Simulation summary

In2Al3GaTe5Se (Cm) by DFT-LDA (remark: doubtful: it includes the strain energy of another functional's geometry) → energy of mixing ΔE_mix (reference states: In2Ga4Te5Se and In2Al4Te5Se, both in space group Cm) -8.811 meV atom⁻¹
In2Al2Ga2Te5Se (Cm) by MS-B86bl (remark: doubtful: it includes the strain energy of another functional's geometry) → energy of mixing ΔE_mix (reference states: In2Ga4Te5Se and In2Al4Te5Se, both in space group Cm) 3.343 meV atom⁻¹